## LaLuSi2O7 (space group C2), +2.25% shear, axes [100] and [010]
PBE0@PBE results
theoretical band gap: 7.46 eV